Simulation summary

Fe3CoMnNi [P4mm], +1.6% biaxial strain in the (001) plane / PET-OMat-S (machine-learned potential) / E_strain 1.974 meV atom⁻¹ / mean in-plane normal stress in the tension-positive convention 1.740 GPa
CsH2PO4 [Fdd2] / MACE-MPA-0 (machine-learned potential) / formation energy -2.01 eV/atom; vs experiment: CsH2PO4 (P21/m): formation enthalpy -374 kcal/mol (298 K)
TiRhCo2 [P4/mmm, tetragonal] / r2SCAN (remark: doubtful: a missing or small moment may come from starting with too little spin, or none) / electronic DOS in a window of about ±0.2 eV centered on the Fermi energy 1.051 states/eV per atom / average electron speed at the Fermi level 2.984 10⁵ m/s / Voigt–Reuss–Hill shear modulus 123.8 GPa / Young's modulus (Voigt–Reuss–Hill average) 316.8 GPa / single-crystal elastic constant C11 347.5 GPa / single-crystal elastic constant C12 198.1 GPa
ScHf4Fe5 [P4/mmm] / MS-B86bl / cell volume per atom 15.1 Å^3/atom
TaMnNiRh [I-4m2, tetragonal], +1.5% uniaxial deformation along [001], cell otherwise fixed / PET-OMat-S (machine-learned potential) / E_strain 2.636 meV atom⁻¹ / uniaxial tensile stress (negative in compression) 4.003 GPa
orthorhombic CaZrO3, -1.6% uniaxial strain parallel to [010] / CAM-B3LYP / calculated minimum direct band gap 8.833 eV / median of the optical transition energies 13.74 eV
C6H10Cl4N4Sn [P-1, triclinic] / DD-r2SCANH / calculated band gap 3.90 eV
AgPtB [P-3m1] / BEEF-vdW (remark: doubtful: the cells may differ in a second way, such as a distortion that only some of them made, so their differences needn't come from the stated change) / electronic DOS in a window of about ±0.4 eV centered on the Fermi energy 0.392 states/eV per atom
TaCo4Ge5 [P4/mmm] / PBEsol / cell volume per atom 12.8 Å^3/atom
PbZnTe2 [R3m, rhombohedral], biaxially strained by +2% in the (0001) plane / rVV10 / cell volume per atom 36.4 Å^3/atom
La2BiAlO6 [I4/m, tetragonal] / HSE06 / calculated minimum direct band gap 3.792 eV / median of the optical transition energies 8.802 eV
CsSrCO3F [P-6m2, hexagonal], biaxially strained by -2% in the (11-20) plane / r2SCAN / E_strain 4.865 meV atom⁻¹ / mean in-plane normal stress in the tension-positive convention -2.042 GPa
Cu4Ag5 [I4/mmm, tetragonal] / EAM (force field) / single-crystal elastic constant C44 53.87 GPa / Poisson's ratio (Voigt–Reuss–Hill average) 0.364 / longitudinal wave speed cL in a polycrystal 4.138 km s⁻¹ / transverse wave speed cT in a polycrystalline solid 1.911 km s⁻¹ / θD from elastic constants 258.9 K
NpSO5, sheet, isotropic in-plane strain of +3.6% / HISS / calculated band gap 4.03 eV
BaCeAuTe3 [Cmcm, orthorhombic] / HSE06 / largest atomic spin magnetic moment 0.987 μ_B
TiMnRh2 [P4/mmm, tetragonal] / PET-OMat-S (machine-learned potential) (remark: not the ground state) / Voigt–Reuss–Hill shear modulus 67.57 GPa / Young's modulus (Voigt–Reuss–Hill average) 175.9 GPa / single-crystal elastic constant C11 216.9 GPa / single-crystal elastic constant C12 71.56 GPa / single-crystal elastic constant C13 141.1 GPa / single-crystal elastic constant C33 225.3 GPa
TaCo2Al5 [I4/mmm, tetragonal] / MACE-MPA-0 (machine-learned potential) / Voigt–Reuss–Hill shear modulus 94.41 GPa / Young's modulus (Voigt–Reuss–Hill average) 234.3 GPa / single-crystal elastic constant C11 250.7 GPa / single-crystal elastic constant C12 91.70 GPa / single-crystal elastic constant C13 105.7 GPa / single-crystal elastic constant C33 250.2 GPa
BaCuSO [Pmmm, orthorhombic] / PBEsol / formation energy -1.15 eV/atom
BaSrAu3Pb4As [Pmm2, orthorhombic], same cell size and shape as BaSrAu3Al4As / r2SCAN+SOC / calculated band gap 0.00 eV
Sr2Hg2InGa5 [C2] / r2SCAN+SOC / formation energy -0.46 eV/atom
C4H6O2 [P21/c, monoclinic], at 1.5 GPa / rVV10 (remark: doubtful) / electron effective mass m* 8.78 m_0
HfZrCdC [Amm2, orthorhombic] / vdW-DF-cx / electronic DOS in a window of about ±0.2 eV centered on the Fermi energy 0.370 states/eV per atom
Hg2ZnO3 [Cmc21, orthorhombic] / PBEsol / a-axis length 10.60 angstrom / b lattice parameter 6.260 angstrom / c lattice constant 5.563 angstrom / crystal density 9.258 g/cm^3 / average nearest-neighbor distance 2.049 angstrom
PtZn7Ni [Fmm2, orthorhombic], same cell size and shape as PtZn7Ag / WC / calculated band gap 0.00 eV